DFT results

When a (010) slab of C4NZr5 in Immm (slab thickness = 7.0 Å) is calculated with GGA-PBEsol, the density of states within about 0.2 eV of the Fermi level is 0.212 states/eV per atom.
We ran r²SCAN on CaScSe2 in P4/nmm and found that its density of states within about 0.2 eV of the Fermi level is 0.353 states/eV per atom.
We ran r2SCAN+SOC on a (10-11) slab of AgPt2 in P-3m1 (slab thickness = 13.6 Å) and found that its density of states within about 0.2 eV of the Fermi level is 0.908 states/eV per atom.
When CoMoNb2 in Fm-3m is calculated with HISS, the density of states within about 0.2 eV of the Fermi level is 0.484 states/eV per atom, the spin polarisation near the Fermi level is 42.98 % and the largest spin moment on one atom is 1.834 μB.
When a (110) slab of Fe3Mn in P4/mmm (slab thickness = 7.8 Å) is calculated with GAM, the density of states within about 0.2 eV of the Fermi level is 1.216 states/eV per atom, the spin polarisation near the Fermi level is -50.25 % and the largest spin moment on one atom is 3.498 μB.
We ran rev-vdW-DF2 on 1T-hafnium ditelluride and found that its density of states within about 0.2 eV of the Fermi level is 0.286 states/eV per atom and its mean Fermi velocity is 4.593 10⁵ m/s.
When a slab cut parallel to the (10-10) plane of InPdTi (≈8 Å thick, In → Mg substitution at the outermost In sites) is calculated with TM, the density of states within about 0.2 eV of the Fermi level is 0.970 states/eV per atom.
When a slab cut parallel to the (110) plane of Ru3Sc4Si (~9 Å thick, indexed on the ordered crystal's axes, outermost Ru replaced by Ir) is calculated with r²SCAN (remark: doubtful), the density of states within about 0.2 eV of the Fermi level is 0.653 states/eV per atom.